Calculations on La₅Cu₄P₄O₄Cl₂ (I4/mmm) with r²SCAN yield an average volume per atom of 18 Å^3/atom. With GGA-PBE, we obtain for Co4GeSi3 (R3) an average volume per atom of 11 Å^3/atom. Calculations on RbCrO2 (R-3m) with r2SCAN+U yield an average volume per atom of 13 Å^3/atom. Calculations on Re3S2I2Br3 (C2/m) with GGA-PBE yield an average volume per atom of 46 Å^3/atom. Calculations on TaRh₃H (Pm3̄m) with r²SCAN yield an average volume per atom of 12 Å^3/atom. With r2SCAN+rVV10, we obtain for Zr2Br3Cl (Pm) an average volume per atom of 24 Å^3/atom. With r2SCAN+U+rVV10, we obtain for K₂NiCoCl₆ (P2₁/c) an average volume per atom of 22 Å^3/atom. Calculations on Lu2SnTe4 (C2/m) with r2SCAN+rVV10 yield an average volume per atom of 34 Å^3/atom.